{"compound": "hydroxylated wurtzite ZnO(0001) (5.6 bridging OH/nm²)", "system": "band of the Zn-O stretch of OH bonded to Zn (one mode per cell) at the reacting site after the step O-H* + HfCl4 → O-HfCl3* + HCl, 1.1 nm² cell", "method": "r2SCAN+rVV10", "remark": "such values missed their lab check in r2SCAN+rVV10; the slab has an unscreened polarization field; the product may have lower forms", "vibrational frequency in the harmonic approximation [cm⁻¹]": 482, "harmonic wavenumber after deuteration (H → D) [cm⁻¹]": 463}
{"compound": "monoclinic indium gallium zinc oxide", "space_group": "P2/m", "system": "pair made of gallium-site tin and oxygen-site nitrogen, with its cations ordered, on the O site with 2 Ga + 2 Zn neighbours at a mean 2.03 Å, net spin 1 μB at charge +1 and 0 μB at charge 0, in a metastable form at charge 0", "method": "DD-r2SCAN", "ε(0/+1) − E_v [eV]": 2.06, "E_c − ε(0/+1) [eV]": 2.02}
{"compound": "first-order saddle point along the gas-phase silylation pathway from GeH4 + Si2Cl6 to GeH3SiCl3 + SiHCl3", "system": "singlet path", "method": "ωB97X-D3(BJ)", "magnitude of the imaginary wavenumber [cm⁻¹]": 330, "Ge–Si bond length (additional bond between the reactants) [Å]": 2.76, "Mayer bond order for the additional inter-reactant Ge-Si bond": 0.34, "sum of Hirshfeld atomic charges Σq over the fragment from reactant 1 [e]": 0.24}
{"compound": "A-type lanthanum sesquioxide", "system": "pair made of lanthanum-site yttrium and lanthanum-site hafnium, charge 0, spin 1/2, about C1 symmetry, nucleus: La with 7 O at 2.34 to 2.75 Å, 3.85 Å from the atom with the most spin", "method": "PBEsol on HSE06 geometries", "remark": "the isotropic part lacks core polarization", "isotropic hyperfine constant a_iso of ¹³⁹La [MHz]": 21.0, "anisotropic HF constant b of ¹³⁹La (defined by A∥ = a + 2b) [MHz]": -0.37}
{"compound": "amorphous In-Ga-Zn oxide (In:Ga:Zn = 2:3:1)", "system": "36 Ga atoms, defect-free, quenched sample 6", "method": "LAK on r2SCAN geometries", "remark": "such values missed their lab check; a learned potential made the glass", "site-averaged absolute value of C_Q for ⁷¹Ga (all Ga sites) [MHz]": 17.5, "site-averaged magnitude of the ⁷¹Ga NMR quadrupolar coupling C_Q (23 sites with 4 O in the first coordination shell) [MHz]": 18.5, "site-averaged magnitude of the ⁷¹Ga NMR quadrupolar coupling C_Q (13 sites with 5 O in the first coordination shell) [MHz]": 15.7}
{"compound": "(101) surface of α-cristobalite SiO2 with 4.9 Q³ silanols/nm²", "system": "loss peak (mostly the antisymmetric C-H stretch of CH3 bonded to O) in the infrared difference spectrum (after less before, reacting groups only, field normal to the surface, 20 cm-1 line width) of the step O-Hf(OMe)3* → O-HfH(OMe)2* + H2C=O (earlier: Hf(OMe)4 monomer binds at O-H and loses OMe as MeOH), 1.6 nm² cell", "method": "r2SCAN+rVV10", "remark": "not checked against measurements; the product may have lower forms", "I_IR lost per cell (one line of equal height) [km/mol]": 17}
{"compound": "3C-carborundum", "space_group": "F-43m", "system": "silicon-site platinum, 3C polytype, charge 0, spin 1, about Cs symmetry, nucleus: Pt with 4 C at 2.04 to 2.05 Å, part of the defect and with the most spin", "method": "HSE06", "remark": "transition-metal guests' couplings missed their lab check; the ground state is unsure; the orbital term is left out, and may be large", "anisotropic ¹⁹⁵Pt hyperfine coupling constant b (A∥ = a + 2b) [MHz]": -84.5}
{"compound": "H-terminated Si(110) (apart from the reaction site)", "system": "gain peak (mostly the Si-H stretch of SiH bonded to Ge and two Si) in the infrared difference spectrum (after less before, reacting groups only, field normal to the surface, 20 cm-1 line width) of the step SiH3CH3(g) → SiH2CH3* + H* (at two bonded surface atoms (bare Ge and bare Ge)), 1.3 nm² cell", "method": "r2SCAN+rVV10", "remark": "the product may have lower forms", "vibrational frequency in the harmonic approximation [cm⁻¹]": 2149}
{"compound": "interstitial H near the Al2SiO5/GaN(0001) interface", "system": "1.8 Å into the GaN from interface 1, the Ga face, (0001), of GaN against Al2SiO5, bonded to 1 N at charge +1, bonded to 1 Ga at charge -1, Fermi level at the VBM of GaN, against H2 molecules", "method": "HSE06", "remark": "one site in one model; its depth differs with its charge; not checked against measurements", "E_form(q = -1) [eV]": 4.15}
{"compound": "the aqueous cleavage of the Si-Ge bond of Si(GeH3)F2-GeH3 (a cluster model of SiGe) by HF", "system": "3 further explicit waters, etchant at 1 mol/L, associative path", "method": "LC-ωPBE-D3(BJ)/SMD//B3LYP-D4", "remark": "this method missed its lab check", "Gibbs free energy change from the separated reactants to the product complex at 25 °C [kJ mol⁻¹]": -78.8}
{"compound": "Ge(100)-2×1 with the dangling bond of every dimer atom saturated by one F", "system": "etch step (*Ge)GeF3 + HF(g) → *GeH + GeF4(g) (HF breaking the last Ge-Ge back bond; once the site has reacted with 2 F2), 1.28 nm² cell", "method": "r2SCAN+rVV10", "remark": "this method missed its lab check on barriers; may include the relief of strain in an etched pit; other bonds change too", "reverse barrier from the adsorbed products [eV]": 1.43}
{"compound": "As dangling bond (backed by two Ga) with added SH near the interface of Al2O3 on As-terminated GaAs(001)", "system": "0.7 Å into the GaAs from interface 1, the upper As-terminated (001) face of GaAs against Al2O3", "method": "HSE06", "remark": "one site in one model; shallow levels aren't counted; a lower structure may be missing; the passivant doesn't stay bonded at the defect; the defect moves or rebonds away from this site", "charge state stable throughout the band gap of GaAs [e]": 0.00}
{"compound": "amorphous In-Zn-O with In:Zn = 2:1", "system": "O atom (neighbours In at 2.07 Å (which has 5 O), In at 2.19 Å (6 O), In at 2.29 Å (6 O), In at 2.40 Å (6 O)), defect-free, quenched sample 5, 1 eV broadening, energy scale calibrated to ZnO's measured peak", "method": "LAK with a full core hole on r2SCAN geometries", "remark": "not checked against measurements; a learned potential made the glass", "O K-edge σ_abs at peak 1 of 3 [Mb]": 0.72, "O K-edge XAS intensity at the top of peak 2 of 3 (as a cross section) [Mb]": 0.93, "O K-edge absorption cross section at the 3rd of 3 peaks [Mb]": 0.80}
{"compound": "bare rutile TiO2(110)", "system": "surface Ti atom (bonded to 5 O, and to S of the adsorbate; 1.0 Å below the adsorbate-free surface's top heavy atom) beside the adsorbed product of the step H2S → SH* + H* (H2S dissociates at a bond to H), coverage 0.87 per nm²", "method": "HSE06 ΔSCF on r2SCAN+rVV10 geometries", "remark": "its lab check passed, but had no case like this; the product may have lower forms; less sure for a transition metal in a compound", "Ti 2p3/2 chemical shift referenced to the substrate's own Ti 2p3/2 line [eV]": -0.22}
{"compound": "magnesium monoxide", "system": "magnesium-site cadmium, charge +1, spin 1/2, about D2h symmetry, nucleus: O with 6 Mg at 2.09 to 2.12 Å, 2.94 Å from the atom with the most spin, mean of 4 alike", "method": "r2SCAN on HSE06 geometries", "¹⁷O quadrupole coupling constant [MHz]": 0.19, "spin density integrated over the atom's Voronoi cell [electrons]": 0.013}
{"compound": "[TaO(C2H3O2)2(OH)2(H2O)]⁻ anion in water", "system": "distorted octahedral, singlet, ligand bound by 2 carboxyl O; ligand, in any protonation state: acetate", "method": "B3LYP-D4/C-PCM with no outer waters", "oxygen–hydrogen bond length for the most positive hydrogen [Å]": 0.969, "ZPVE [kJ mol⁻¹]": 407.5, "coordination number of tantalum": 6}
{"compound": "amorphous Ga-Zn-O with Ga:Zn = 2:1", "system": "O atom (neighbours Ga at 1.81 Å (which has 4 O), Ga at 1.84 Å (5 O), Zn at 2.06 Å (4 O)), defect-free, quenched sample 8", "method": "r2SCAN", "remark": "not checked against measurements; a learned potential made the glass", "O 1s binding energy shift in the initial-state approximation, relative to the O mean in the pristine film [eV]": -0.14}
{"compound": "an O vacancy near the interface of GeO2 on Ge(001)", "system": "0.6 Å into the amorphous GeO2 from interface 1, total charge 0, reaction: among the atoms of Ge-Ge + HCl, a step that breaks Ge-Ge and O-H and forms Ge-Cl, Ge-O, Ge-H and Ge-O", "method": "RPBE", "remark": "one path at one site in one model; a more direct path may be much lower; may include a change elsewhere in the stack; not checked against measurements", "forward barrier height [eV]": 0.42, "activation energy of the reverse reaction [eV]": 1.80}
{"compound": "monoclinic ZrO2", "space_group": "P21/c", "system": "threefold O site", "method": "HSE06", "nearest-neighbour oxygen–oxygen separation [Å]": 2.54, "pair distance r(O–O) for the 2nd closest O atom [Å]": 2.57, "spring constant for stretching between oxygen and the 2nd closest oxygen atom [eV/Å²]": 4.8}
{"compound": "gaseous Sn(SiH3)3", "system": "name: tris(silyl)tin", "method": "binary-encounter-Bethe (BEB) theory on G0W0 levels//ωB97X-D3(BJ)", "remark": "this method missed its lab check", "maximum total electron-impact ionization cross section [Å²]": 19.4}
{"compound": "shorted Hf0.5Zr0.5O2-based FeCAP (Pca21 phase, (111) orientation) with Rh(111) electrodes", "system": "6 cation planes thick, ordered alloy, fcc Rh strained to fit the film, abrupt single-domain model, polarization counted from cubic fluorite, with 1/2 F added for each outermost cation at its top interface, at the bottom electrode", "method": "PBEsol on r2SCAN+rVV10 geometries", "remark": "the same calculation in r2SCAN+rVV10 missed its lab check; rough, as the potential in the film isn't linear; includes any change in the interface's bonding", "change in electron Schottky barrier height on polarization reversal (P away from minus toward the electrode) [eV]": 0.03}
{"compound": "MoF5* → MoF4* + F* step on Si-terminated t-MoSi2(112) at a N(CH3)2 precoverage of 3.2 nm⁻²", "system": "1.24 nm² cell", "method": "harmonic transition-state theory on optB88-vdW//rev-vdW-DF2", "remark": "the same calculation in rev-vdW-DF2 missed its lab check on clean surfaces' barriers; no saddle, as the path falls straight to the products; may be too fast, as any rise to the separated fragments isn't counted; further bonds break past the saddle", "log10 of the reactive uptake coefficient at 300 °C, excluding site blocking by the layer": 0.0}
{"compound": "amorphous multicomponent oxide with In, Ga and Zn cations in a mole ratio of 1:4:1", "system": "O atom (bonded to 1 Ga and 2 Zn; 2.63 Å from the defect) at an O vacancy with one H 2.0 Å away (charge -1; as H on metal; the missing O was bonded to 1 In and 2 Ga; the metals nearest to the vacant site are Ga at 1.5 Å, In at 1.6 Å, Ga at 2.3 Å, Ga at 3.3 Å and Zn at 3.6 Å)", "method": "LAK on r2SCAN geometries", "remark": "such values missed their lab check; a learned potential made the glass; metals trap two of the electrons, and in HSE06 such forms are almost never as stable as charge +1", "C_Q(¹⁷O) [MHz]": 5.47}
{"compound": "inward diffusion of O at the TiN(100) surface", "system": "1.4 O atoms/nm², from its most stable site up to 2.15 Å deep to that 2.15 to 4.3 Å deep", "method": "rev-vdW-DF2", "remark": "not checked against measurements; a host atom moved far off its site; not the effective barrier, as the route passes a lower minimum that would trap the atom", "saddle-point energy relative to the initial site, ZPE not included [eV]": 3.36}